Calculated properties

Compound  Space group  Functional  E_form [eV per atom]  experiment
orthorhombic Ti2CrSi6  C222  r²SCAN  -0.39  -
triclinic Bi4Nb10WTcO36  P-1  r²SCAN  -2.48  -
Ta2C  P-3m1  r²SCAN  -0.61  Ta2C (hexagonal, P-3m1): formation enthalpy -213.4 kJ/mol (298 K)
Mg5Zn2O7  Pmmn  r²SCAN  -2.56  -
tetragonal Ag19Te2  P-4m2  r2SCAN+rVV10  0.02  -
trigonal BaMg2I6  P-31m  r²SCAN  -1.46  -
trigonal NiCu2In4Sn2  P-3m1  PBEsol  -0.09  -
HfNiSn  P42/mmc  r²SCAN  -0.46  -